Simulation summary

WC predicts that the (100) surface plane of D0a TiCu3 (6.4 Å thin film) has a calculated band gap of 0.00 eV.
HSE06 gives the (100) surface plane of Pt4Ni3Sn (I4/mmm) (5.8 Å thin film) (remark: doubtful: the cells may be in different spin or electronic states, so their differences needn't come from the stated change) a near-Fermi-level density of states (DOS, window half-width ≈ 0.2 eV) of 0.370 states/eV per atom, a spin polarization near E_F of -27.93 % and a maximum spin magnetic moment on a single atom of 1.299 μ_B.